Simulation summary

Compound; Space group; Case; Theory; Remark; Result
interstitial Cl in amorphous InGaZnO4; -; at a site where it rests at charge -1 as a chloride ion, with Cl bonded to Zn at 2.48 Å, Zn at 2.55 Å, Zn at 2.57 Å, Fermi level at the conduction band minimum, against ½Cl2; hybrid DFT (HSE06); "a learned potential made the glass; not checked against measurements; one site in one model"; formation energy (charge -1) -0.37 eV
heavily doped Ge (Fd-3m) with P substituting for 0.463% of the host atoms (2.0×10²⁰ cm⁻³); -; neutral dopants arranged periodically, fixed undoped r2SCAN cell, without spin-orbit interaction, E_c evaluated at L; DFT (r2SCAN); "not checked against measurements; the band edge that is followed isn't the host's outermost in this method"; calculated band gap of the undoped host 0.448 eV
dissociative electron ionisation of an isolated BCl(OH) molecule into B(OH)⁺, atomic chlorine and 2 outgoing electrons; -; -; B2GP-PLYP-D3(BJ)//ωB97X-D3(BJ); not checked against measurements; thermochemical threshold energy at 0 K 12.68 eV
heavily doped SiGe (F-43m) with 3.7% substitution of Ge by Ga ([Ga] = 8.7×10²⁰ cm⁻³); -; ordered alloy, neutral dopants in a periodic supercell, undoped r2SCAN lattice parameters, -43m site symmetry; DFT (r2SCAN); not checked against measurements; "mean nearest-neighbor distance of Ga 2.381 Å; displacement of Ga from the lattice site 0.00 Å; mean nearest-neighbor distance of the replaced atom in the undoped host 2.402 Å"
cubic BN; -; As interstitial defect, -1 charge state, excluding phonon scattering by free carriers; PBEsol (partly with r²SCAN force constants) + T-matrix and Boltzmann transport; "the same calculation in r2SCAN missed its lab check on dopants that give free carriers; the defect's scattering is probably a little low; rough, as it's largely extrapolated to long waves; from a small supercell, whose images affect the defect strongly"; lattice thermal conductivity at 300 K (1e21 defects/cm³) 75.8 W/(m K)
wurtzite AlN; P6_3mc; As dopant on a N site, minimum-energy configuration at every charge state; DD-r²SCAN; "the spin is unsure; not checked against measurements"; "transition level above valence band (+2/+1) 1.01 eV; pressure coefficient of the transition level's height above the valence band (+2/+1) 3 meV/GPa; pressure coefficient of the transition level's depth below the conduction band (+2/+1) 41 meV/GPa"
reaction TaBr(g) + e⁻ → Ta⁺(g) + Br⁻(g) + e⁻; -; -; r²SCAN-D4//ωB97X-D3(BJ); "not checked against measurements; includes a large, rough spin-orbit shift; a ground state's spin is unsure; an atom's spin-orbit lowering may be too small"; thermochemical threshold energy at 0 K 7.68 eV
gaseous Si(OMe)2; -; name: dimethoxosilicon; r²SCAN-D4//ωB97X-D3(BJ); not checked against measurements; "vertical ionization energy 8.90 eV; adiabatic ionization energy 8.27 eV"
an isolated pair of neutral Y and Ru atoms; -; lowest electronic state found, relative to the separate atoms; scalar-relativistic PBE0; not checked against measurements; "interaction energy (0.3 Å apart) 10305.4 eV; interaction energy (0.35 Å apart) 6981.4 eV; interaction energy (0.4 Å apart) 4969.1 eV; interaction energy (0.45 Å apart) 3490.6 eV; interaction energy (0.5 Å apart) 2504.6 eV; interaction energy (0.6 Å apart) 1401.2 eV"
short-circuited metal-ferroelectric-metal capacitor of P4mm PbZr0.5Ti0.5O3(001) with SrO-terminated SrNbO3(001) as the metal; -; 17 cation planes thick, ending in (Zr,Ti)O2, ordered alloy, cubic perovskite SrNbO3 strained to fit the film, abrupt single-domain model; TASK on r²SCAN+rVV10 geometries; "not checked against measurements; sensitive to the k-mesh; carriers spilled into the film in r2SCAN+rVV10, so barriers and fields reflect a pinned band edge, not the interface"; out-of-plane electric field in the film (negative if it opposes the polarization) -3.0 MV/cm
cubic zirconium nitride ZrN; Fm-3m; carbon trapped by the nitrogen vacancy, C coordinated by 6 Zr; DFT (r2SCAN); not checked against measurements; "binding energy of interstitial C to the vacancy (positive if they attract, without zero-point energy) 6.02 eV; binding energy of interstitial C to the vacancy (positive if they attract, with zero-point energy) 6.02 eV"
H-terminated Si(110) (one H per surface Si atom); -; "etch step (*Si)(*SiH)SiF2 + HCl(g) → (*Si)SiClF2 + *SiH2 (HCl breaking the Si-Si chain bond; once the site has reacted with 1 HF), periodic slab with a lateral area of 1.25 nm²"; HSE06-D3(BJ)//r²SCAN+rVV10; r2SCAN+rVV10 missed its lab check on barriers; "activation barrier (from the adsorbed state) 1.44 eV; transition-state energy (relative to the separated reactants) 1.21 eV; reverse barrier 1.21 eV"